Calculated properties

1. Al24 O48 Se3 Sr16 Te1 (F-43m, cubic): r2SCAN enthalpy of formation -3.23 eV atom⁻¹